RPBE gives Si substituting for Ir at the metastable form of the coincidence interface of IrAl(110) with O-terminated α-quartz SiO2(0001) (interfacial solute density of one atom per 1.27 nm², 10:6 surface cells in coincidence at 0°, SiO2 side strained by 1.4% and -0.6%) (remark: the same calculation in r2SCAN missed its lab check; an idealized interface, with no sites tried inside the SiO2; the partner has distorted; the clean interface may be only metastable; the fracture surfaces are metastable; the conductor would break within itself first; the bare oxygen-rich face may have a lower form) a Rice-Wang change in the work of separation per solute atom (negative if embrittling) (solute on the IrAl fracture surface) of 0.41 eV. r2SCAN meta-GGA gives As substituting for Si at the coincidence interface of B20 CoSi(001) with Ta-terminated WC-type TaN(0001) (one solute atom per 1.54 nm², matched at 8:21 surface cells, rotated by 0°, TaN strained by -0.5% and -1.5%) (remark: this method missed its lab check; an idealized interface, with no sites tried inside the TaN; the host has moments that may be an artifact; the interface was relaxed in a higher electronic state; the conductor would break within itself first) a Rice-Wang change in the work of separation per solute atom (negative if embrittling) (solute on the CoSi fracture surface) of -1.08 eV and a change in the work of separation per area (solute on the CoSi fracture surface) of -0.11 J/m². r2SCAN meta-GGA predicts that S substituting for Si at the coincidence interface of C54 TiSi2(001) with Ta-terminated WC-type TaN(0001) (solute coverage of one atom per 1.38 nm², surface unit cells matched 7:19, relative rotation 4.2°, -1.2% and -1.8% strain on TaN, a < b < c setting) (remark: this method missed its lab check; an idealized interface, with no sites tried inside the TaN; the host has moments that may be an artifact; the conductor would break within itself first) has a Rice-Wang change in the work of separation per solute atom (negative if embrittling) (solute on the TaN fracture surface) of -1.89 eV and a change in the work of separation per area (solute on the TaN fracture surface) of -0.22 J/m². RPBE gives the Ru(0001)/Ti(0001) coincidence interface with a solute C atom (interfacial solute density of one atom per 1.01 nm², 16:13 surface cells in coincidence at 13.9°, titanium layer strained by 2.2% and 2.2%) (remark: the same calculation in r2SCAN missed its lab check; an idealized interface, with no sites tried inside the Ti; a lower, rearranged form isn't counted; the conductor would break within itself first) a Rice-Wang change in the work of separation per solute atom (negative if embrittling) (solute on the Ti fracture surface) of -0.30 eV. DFT (PBEsol) predicts that interstitial C at the metastable form of the coincidence interface of NiAl(110) with N-terminated wurtzite AlN(000-1) (interfacial solute density of one atom per 0.93 nm², 8:11 surface cells in coincidence at 12.4°, AlN side strained by 3.7% and -2.7%) (remark: the same calculation in r2SCAN missed its lab check; an idealized interface, with no sites tried inside the AlN; the clean interface may be only metastable; the conductor would break within itself first; the fracture surfaces are metastable) has a Rice-Wang change in the work of separation per solute atom (negative if embrittling) (solute on the NiAl fracture surface) of -0.02 eV. r2SCAN meta-GGA gives S at the Cu/β-Si3N4 coincidence phase boundary, (111) plane of Cu against (0001) plane of β-Si3N4 (interfacial solute density of one atom per 0.50 nm², 9:1 surface cells in coincidence at 0°, Si3N4 side strained by -0.3% and -0.3%) (remark: this method missed its lab check; an idealized interface, with no sites tried inside the Si3N4; the conductor would break within itself first; the fracture surfaces are metastable; includes a transfer of charge that parted faces wouldn't have) a Rice-Wang change in the work of separation per solute atom (negative if embrittling) (solute on the Si3N4 fracture surface) of -0.42 eV and a change in the work of separation per area (solute on the Si3N4 fracture surface) of -0.14 J/m². RPBE predicts that B solute atom at the Σ3 (111) symmetric tilt grain boundary about [1-10] in fcc Cu (solute concentration at the boundary of 1 atom/0.66 nm²) (remark: only its sign in r2SCAN was checked against measurements) has a Rice-Wang change in the work of separation per solute atom (negative if embrittling) (solute at its most stable site on either fracture surface) of -0.23 eV. DD-PBE0 predicts that Y substituting for Al at the (10-14) twin boundary in corundum Al2O3 (q = 0, areal solute density of 1 per 0.67 nm²) (remark: not checked against measurements; the fracture surfaces are metastable) has a Rice-Wang change in the work of separation per solute atom (negative if embrittling) (solute at its most stable site on either fracture surface) of -1.09 eV.